boundary diffusion of W in hcp Ru along the (10-11)[1-210] symmetric tilt boundary was studied in RPBE (remark: the same calculation in r2SCAN missed its lab check), where its energy difference between substitutional W and the most stable state of W there equals 0.00 eV and its ΔE(W_Ru–V_Ru) vs. the lowest-energy W configuration there equals 1.90 eV.
Within RPBE, W diffusing through the bulk of bcc Mo (remark: the same calculation in r2SCAN missed its lab check) is found to have an energy difference between substitutional W and the most stable state of W there of 0.00 eV and a ΔE(W_Mo–V_Mo) vs. the lowest-energy W configuration there of 2.76 eV.